ScSi2 in C2/c, Lu substituting for Sc, 1 in 16; PET-MAD-S 1.6 (machine-learned potential); substitution energy: 0.04 eV
NbNi in P4/mmm; DFT (LDA) (remark: doubtful: it includes the strain energy of another functional's geometry); energy of formation: -0.15 eV/atom; vs measured: NbNi (phase not stated): formation enthalpy = -0.234 eV/atom
ZrAuZn2 in F-43m, neutral Zn vacancy (next to 4 Zn and 4 Zr), pure-element reservoirs, 32-atom supercell; DFT-PBEsol; defect formation energy: 0.08 eV
Mg3Y3IrAgCu in P3; HISS; density of states within about 0.4 eV of the Fermi level: 0.618 states/eV per atom
SrNiSi2 in R-3m, Sb incorporated on the Si sublattice, on 1 of 16 sublattice sites; AM05 (remark: doubtful: it includes the strain energy of another functional's geometry); substitution energy: 0.72 eV
A15 Mo3Ge in Pm-3n, In substituting for Mo, 1 in 24; DFT-r2SCAN; density of states within about 0.4 eV of the Fermi level: 0.507 states/eV per atom
Zr2CrZn in P4/mmm, (110) face, 4.6 Å thin film; PBEsol+DMFT; largest lasting moment of a d shell in the paramagnet: 2.295 μB; largest instantaneous moment of a d shell: 3.022 μB
Sr3GeO in Pnma, (001) surface, 10.6 Å film; DFT-r2SCAN; electron affinity: 1.71 eV
Pd8AgZn2 in C2/m, (100) face, 6.5 Å thin film; DFT-HSE06; work function: 4.64 eV
La8As3PSe4 in R-3m, neutral H interstitial, 32-atom cell; DFT-r2SCAN; largest shift of a host atom: 0.138 Å
Nb4GaGe in P4/mcc, (101) face, 10.0 Å thin film; DFT-PBEsol; work function: 4.01 eV
NiAgCu2 in I4/mmm, neutral Cu on the Ag site, pure-element reservoirs, 32-atom supercell; DFT-r2SCAN; defect formation energy: -0.40 eV
BaAg3Sb2 in C2/m, (110) surface, 8.8 Å film; DFT-HSE06; work function: 3.51 eV
Bi4P4TeS3 in Pm; DFT-HSE06; density of states within about 0.4 eV of the Fermi level: 0.052 states/eV per atom
LaPd2Sb2 in P4/nmm, (100) surface, 7.0 Å film; DFT-r2SCAN (remark: doubtful); density of states within about 0.2 eV of the Fermi level: 0.484 states/eV per atom
Au7Al5 in C2/m, Hg incorporated on the Al sublattice (12-fold site), on 1 of 15 sublattice sites; MS-B86bl; density of states within about 0.4 eV of the Fermi level: 0.276 states/eV per atom
LiBa2AgP2 in P-6m2, (11-20) face, 8.9 Å thin film; DFT-PBEsol; ionization energy: 3.12 eV
Cu2CdO4 in I41/a, Se incorporated on the O sublattice, doped with 12.5% selenium; DFT-HSE06; lattice constant a: 6.023 Å; lattice constant c: 9.440 Å; mean distance from the doped site to its 2 nearest neighbours: 2.250 Å; change in volume per atom: 14.10 %
LaAgSeTe in R-3m, (11-20) face, 9.5 Å thin film; DFT (LDA); ionization energy: 4.87 eV
post-perovskite CaIrO3, (110) face, 12.1 Å thin film; DFT-HSE06 (remark: doubtful); net moment: 0.20 μB/atom
MoReS4 in Pc; r2SCAN+D3(BJ); mean spacing of the layers: 6.119 Å
Ti2W5 in Fmmm, Zr incorporated on the Ti sublattice, doped with 25% zirconium; vdW-DF-C09; density of states within about 0.4 eV of the Fermi level: 0.815 states/eV per atom
YBiO4 in P2/c, (001) face, 5.4 Å thin film; DFT-HSE06; calculated smallest direct gap: 3.285 eV
Ba2SrIn2AsP3 in Cm; MACE-MPA-0+D3(BJ) (machine-learned potential); energy of formation: -0.81 eV/atom
Ag12InSn3 in P4/mmm, neutral Ag vacancy (site 2 of 5), pure-element reservoirs, 32-atom supercell; TM (remark: doubtful: it includes the strain energy of another functional's geometry); defect formation energy: 1.03 eV
Sr2FeNbO6 in P21/c; PBEsol+DMFT (remark: not the ground state); largest lasting moment of a d shell in the paramagnet: 4.672 μB; largest instantaneous moment of a d shell: 4.703 μB
Cu3Ti-type Cu3Sn, (001) face, 9.6 Å thin film; DFT-HSE06 (remark: doubtful: it includes the strain energy of another functional's geometry); surface energy: 0.88 J/m2
La3SbO3 in C2/m, Ge incorporated on the Sb sublattice, doped with 16.7% germanium; DFT-PBEsol (remark: doubtful); net spin moment of the cell: 0.116 μB; largest spin moment on one atom: 0.024 μB
LiLaGe2 in Pnma; DFT-PBEsol; density of states within about 0.4 eV of the Fermi level: 0.291 states/eV per atom
Y3NiIn5 in P-62m, (10-10) face, 6.4 Å thin film; DFT-HSE06; calculated band gap: 0.00 eV
Sc3GeTe2 in Fddd, (001) face, 12.0 Å thin film; DFT-HSE06; density of states within about 0.2 eV of the Fermi level: 0.488 states/eV per atom
BaSrCrO4 in P21/m, (010) face, 14.4 Å thin film; DFT-PBEsol; calculated band gap: 0.29 eV